Calculated properties

SevenNet-0+D3(BJ) (machine-learned potential) gives the neutral point defect V_{Ge} in GeSi₂N₄ [P2₁/m] (28-atom cell, from the pure elements) a formation energy of 9.1 eV.
GGA-PBE predicts that the neutral point defect V_{Ga} (site 3 of 3) in ordered In₀.₂₅Ga₀.₇₅P [R3m] (32-atom cell, from the pure elements) has a formation energy of 4.0 eV.